Simulation summary

Formula, Space group, Case, Method, Relative change in volume ΔV/V_0 [%]
ZrSiC2, P3m1, pressure: 10 GPa, r²SCAN, -5.321
Nb3Se2Te4, P3m1, pressure: 1 GPa, r²SCAN+rVV10, -2.925
ScAlN2, R-3m, at 7.5 GPa, r²SCAN, -2.925
Ga2AlP2Sb, P3m1, pressure: 3 GPa, r²SCAN, -3.674
TiRhAg2, I4/mmm, at 3 GPa, r²SCAN, -1.794
IrPt3Rh4, R-3m, pressure: 3 GPa, r²SCAN, -1.006
wurtzite CdSe, P6_3mc, pressure: 1 GPa, r²SCAN, -1.831
HfCoNiSi3, R3m, pressure: 8 GPa, r²SCAN, -4.213
InGa2B2As5, R3m, pressure: 1.5 GPa, r²SCAN, -1.789
ordered Cd0.25Hg0.75Te, I-42m, pressure: 1 GPa, r²SCAN, -2.321
Ga4SnSb2Te, I-42m, pressure: 2 GPa, r²SCAN, -3.702
B2NP, I-42d, at 3 GPa, r²SCAN, -1.198
Sb2S2Se, R-3m, pressure: 2 GPa, HSE06+D3, -5.718
ordered Mg0.8Zn0.2O, I4/mmm, pressure: 9 GPa, r²SCAN, -4.551
In3Al2P3As2, R3m, at 6 GPa, HSE, -6.944
Cd2AsI, I-42d, at 3 GPa, HSE, -7.835